First-principles data

ferroelectric lithium niobate, point defect Hf_Nb
functional: r2SCAN with HSE06 band edges
remark: a further charge may be stable; this method missed its lab check
highest stable defect charge state: 3 e
lowest thermodynamically stable charge state: -1 e

LiNbO3-type lithium tantalate, point defect Ga_Ta
functional: hybrid DFT (HSE06)
remark: a further charge may be stable
highest stable defect charge state: 3 e
lowest thermodynamically stable charge state: -2 e

tetragonal barium titanate (#99), point defect P_Ba
functional: r2SCAN with HSE06 band edges
remark: the perfect host is probably unstable at 0 K; a further charge may be stable
highest stable defect charge state: 3 e
lowest thermodynamically stable charge state: 1 e

wurtzite indium nitride, point defect W_In
functional: hybrid DFT (HSE06)
remark: a further charge may be stable; this method missed its lab check
highest stable defect charge state: 3 e
lowest thermodynamically stable charge state: 0.00 e

Si-for-S substitution in a freestanding 1T-phase SnS2 monolayer
functional: dielectric-dependent range-separated hybrid r2SCAN
remark: a further charge may be stable
most positive thermodynamically stable charge: 2 e
minimum stable charge state: -2 e

HfZrO4 (P21), S on O's site, an ordered alloy, on the 2a site with 2 Zr + 1 Hf + 1 O neighbours at a mean 2.21 Å
functional: DD-RSH-CAM
remark: a further charge may be stable; a charge may not be stable
highest stable defect charge state: 4 e
lowest thermodynamically stable charge state: -2 e

h-boron nitride (#194), point defect C_B
functional: DD-RSH-CAM
remark: this method missed its lab check
highest stable defect charge state: 1 e
lowest thermodynamically stable charge state: -1 e

beta-silicon nitride, point defect Er_Si
functional: r2SCAN with HSE06 band edges
remark: a further charge may be stable; this method missed its lab check
highest stable defect charge state: 0.00 e
lowest thermodynamically stable charge state: -1 e